[r²SCAN] amorphous form of InGaZnO4, O atom (bonded to 1 In, 1 Ga and 2 Zn; to 2 In and 1 Ga without the defect; 3.56 Å from the defect) at an O vacancy holding one H (charge -1; as H on metal; the missing O was bonded to 1 In and 3 Zn; nearest metals Zn at 1.7 Å, Zn at 1.9 Å, Zn at 2.6 Å, In at 3.1 Å and Ga at 3.3 Å) (remark: such values missed their lab check; a learned potential made the glass; metals trap two of the electrons, and in HSE06 such forms are almost never as stable as charge +1): nuclear quadrupole coupling constant C_Q of ¹⁷O = -2.64 MHz, η_Q = 0.86